Q: What does r2SCAN give for GaAs (F-43m) with O on 1.56% of the As sites (3.4×10²⁰ cm⁻³) (periodic array of neutral dopants, at the undoped r2SCAN lattice, no spin-orbit coupling) (remark: not checked against measurements)?
A: The calculated mean energy of the impurity band in the gap (above the valence band edge) is 0.79 eV, the calculated bottom of the impurity band in the gap (above the valence band edge) is 0.16 eV, the calculated top of the impurity band in the gap (above the valence band edge) is 0.95 eV, the filling of the impurity band in the gap is 50 %, the share on O of the impurity band in the gap is 7 % and the share on O's neighbors of the impurity band in the gap is 33 %.

Q: What does RPBE give for isolated Ag_ad on Cu(100) (biaxial tension, ε = 1.5%) (remark: the same calculation in r2SCAN+rVV10 missed its lab check on metal adatoms)?
A: The adsorption energy from the free atom (negative if bound) is -1.919 eV.

Task: estimate the optB88-vdW//r2SCAN+rVV10 result for the reaction RuCpEt(CO)2 → C9H9O2Ru* + H* (by C-H scission; RuCpEt(CO)2 = dicarbonyl(cyclopentadienyl)(ethyl)ruthenium) at a full inhibitor layer of acetic acid (bound by AcOH → C2H3O2* + ½ H2; 7.6 per nm²), less one molecule per cell, on pristine Ru(0001) (1.57 nm² supercell) (remark: not checked against measurements).
Answer: transition-state energy (relative to the separated reactants) 0.69 eV, activation barrier (from the adsorbed state) 1.33 eV and shift of the transition-state energy by the inhibitor (inhibited less uninhibited surface, each at its best site) 2.92 eV

Task: estimate the RPBE + Boltzmann transport result for B2 BeNi (remark: the same calculation in r2SCAN missed its lab check; the lattice has imaginary phonons at 295 K in one or more functionals).
Answer: phonon-limited resistivity at 373 K 9.43 μΩ cm and phonon-limited resistivity at 673 K 16.6 μΩ cm

Task: estimate the r2SCAN-D4//ωB97X-D3(BJ) result for dissociative electron ionisation of isolated CF3COOH (products: CF3CO, OH⁺, 2 e⁻) (parent molecule: trifluoroacetic acid).
Answer: thermochemical threshold energy at 0 K 17.56 eV

Task: estimate the r2SCAN + T-matrix and Boltzmann transport result for an interstitial aluminum atom in 4H-SiC (4H polytype, +3 charge state, defect concentration 1×10²⁰ cm⁻³, free-carrier scattering neglected, directionally averaged) (remark: this method missed its lab check on dopants that give free carriers; the defect's scattering is probably a little low).
Answer: lattice thermal conductivity at 300 K (with only the defect's force-constant change, as if it had no mass) 293 W/(m K)

Q: What does rev-vdW-DF2 give for one Zn atom replacing one Si atom 0.6 Å under the Si-terminated (111) face of TiSi2 in the C54 structure (cell edges a₀ < b₀ < c₀) (remark: the clean surface is partly reconstructed)?
A: The height of Zn above the clean surface's top atoms is -0.38 Å, the displacement of Zn from the lattice site is 0.24 Å, the distance from Zn to the nearest Si is 2.46 Å, the distance from Zn to the nearest Ti is 2.59 Å, the Bader charge of Zn is -0.29 e and the largest displacement of a host atom is 0.14 Å.

Task: estimate the LDA result for La,Si-codoped t-Hf0.5Zr0.5O2 (P42/nmc) with 12.5% La and 6.25% Si on the cation sublattice and 3.12% of O sites vacant for charge compensation (zero stress, one Hf13Zr13La4Si2O62 special quasirandom structure (SQS)) (remark: not checked against measurements; the tetragonal cell is distorted, and is tetragonal only on average).
Answer: shortest edge of the pseudocubic cell 5.086 Å, middle edge of the pseudocubic cell 5.131 Å and longest edge of the pseudocubic cell 5.135 Å